{"formula": "BaNi4Sn12", "sg": "Im-3", "xc": "DFT-r2SCAN", "modulus of rigidity (G) [GPa]": 26, "E [GPa]": 69}
{"formula": "Zr4Al3", "sg": "P6/mmm", "xc": "DFT-r2SCAN", "modulus of rigidity (G) [GPa]": 87, "E [GPa]": 207}
{"formula": "In4Sb2O9", "sg": "Pbam", "xc": "DFT-r2SCAN", "modulus of rigidity (G) [GPa]": 37, "E [GPa]": 96}
{"formula": "BiCu3S4", "sg": "Pmn2_1", "xc": "DFT-r2SCAN", "modulus of rigidity (G) [GPa]": 16, "E [GPa]": 46}
{"formula": "Sc4ZrN4", "sg": "I4/m", "xc": "DFT-PBEsol", "modulus of rigidity (G) [GPa]": 127, "E [GPa]": 308}
{"formula": "SrWN3", "sg": "C2/c", "xc": "DFT-r2SCAN", "modulus of rigidity (G) [GPa]": 19, "E [GPa]": 54}
{"formula": "CeIrSi", "sg": "P2_13", "xc": "DFT-r2SCAN", "modulus of rigidity (G) [GPa]": 18, "E [GPa]": 51}
{"formula": "Gd2Ni3Si", "sg": "P63/mmc", "xc": "r2SCAN+rVV10", "modulus of rigidity (G) [GPa]": 63, "E [GPa]": 162}
{"formula": "LaAgO2", "sg": "R-3m", "xc": "DFT-r2SCAN", "modulus of rigidity (G) [GPa]": 23, "E [GPa]": 64}
{"formula": "ScHf3N4", "sg": "Pm-3m", "xc": "DFT-r2SCAN", "modulus of rigidity (G) [GPa]": 184, "E [GPa]": 449}
{"formula": "TlPaO3", "sg": "Pm-3m", "xc": "DFT-r2SCAN", "modulus of rigidity (G) [GPa]": 61, "E [GPa]": 161}
{"formula": "BiCu8Ga7O16", "sg": "P1", "xc": "DFT-r2SCAN", "modulus of rigidity (G) [GPa]": 28, "E [GPa]": 75}
{"formula": "Y2P4O13", "sg": "C222_1", "xc": "r2SCAN+rVV10", "modulus of rigidity (G) [GPa]": 35, "E [GPa]": 92}
{"formula": "Mn4Co3", "sg": "R-3", "xc": "DFT-r2SCAN", "modulus of rigidity (G) [GPa]": 104, "E [GPa]": 259}
{"formula": "Sc4TiN5", "sg": "I4/m", "xc": "DFT-r2SCAN", "modulus of rigidity (G) [GPa]": 179, "E [GPa]": 426}
{"formula": "LiSnTe2", "sg": "R-3m", "xc": "DFT-r2SCAN", "modulus of rigidity (G) [GPa]": 22, "E [GPa]": 54}
{"formula": "PdIn31Sn16Se16", "sg": "P2", "xc": "r2SCAN+rVV10", "modulus of rigidity (G) [GPa]": 17, "E [GPa]": 44}
{"formula": "TiRh7", "sg": "Fm-3m", "xc": "DFT-r2SCAN", "modulus of rigidity (G) [GPa]": 153, "E [GPa]": 385}
{"formula": "Ca3NdMn4O12", "sg": "Pm", "xc": "DFT-r2SCAN", "modulus of rigidity (G) [GPa]": 95, "E [GPa]": 245}
{"formula": "Ir3Ge", "sg": "I4/mcm", "xc": "DFT-r2SCAN", "modulus of rigidity (G) [GPa]": 118, "E [GPa]": 313}
{"formula": "Ag4CdGe2S7", "sg": "Cc", "xc": "r2SCAN+rVV10", "modulus of rigidity (G) [GPa]": 14, "E [GPa]": 38}
{"formula": "Lu5Te7", "sg": "C2/m", "xc": "DFT-r2SCAN", "modulus of rigidity (G) [GPa]": 28, "E [GPa]": 72}
{"formula": "SrGa2Al2", "sg": "I4/mmm", "xc": "DFT-r2SCAN", "modulus of rigidity (G) [GPa]": 40, "E [GPa]": 98}
{"formula": "Ga2AlP3", "sg": "I-4m2", "xc": "DFT-r2SCAN", "modulus of rigidity (G) [GPa]": 56, "E [GPa]": 138}
{"formula": "Th2OsSi2", "sg": "C2/m", "xc": "r2SCAN+rVV10", "modulus of rigidity (G) [GPa]": 54, "E [GPa]": 139}
{"formula": "Ni5Zn2Si", "sg": "I4/mmm", "xc": "DFT-r2SCAN", "modulus of rigidity (G) [GPa]": 75, "E [GPa]": 199}
{"formula": "TaAl2", "sg": "Pnma", "xc": "DFT-r2SCAN", "modulus of rigidity (G) [GPa]": 95, "E [GPa]": 235}
{"formula": "WC-type ZrSe", "sg": "P-6m2", "xc": "DFT-PBEsol", "modulus of rigidity (G) [GPa]": 79, "E [GPa]": 198}
{"formula": "Sr9Ca17CdO27", "sg": "R3m", "xc": "DFT-r2SCAN", "modulus of rigidity (G) [GPa]": 70, "E [GPa]": 173}
{"formula": "cubic Laves phase ZrCo2", "xc": "DFT-r2SCAN", "modulus of rigidity (G) [GPa]": 76, "E [GPa]": 199}
{"formula": "LiNbO3-type ZnSnO3", "xc": "DFT-r2SCAN", "modulus of rigidity (G) [GPa]": 84, "E [GPa]": 221}
{"formula": "La5Te5S2", "sg": "C2/m", "xc": "r2SCAN+rVV10", "modulus of rigidity (G) [GPa]": 24, "E [GPa]": 62}